amorphous InGaZnO4 (cooled at 270 K/ps), O atom (bonded to 1 In and 3 Zn; to 2 In and 2 Zn without the defect; 3.21 Å from the defect) at an O vacancy holding two H (charge 0; as two H on metals; the missing O was bonded to 1 In, 1 Ga and 2 Zn; nearest metals Ga at 1.9 Å, Zn at 2.1 Å, Zn at 3.1 Å, In at 3.3 Å and In at 3.4 Å) by HSE06 on r2SCAN geometries (remark: such values missed their lab check; a learned potential made the glass; includes a lasting rearrangement of the glass) => C_Q (e²qQ/h) of ¹⁷O 1.88 MHz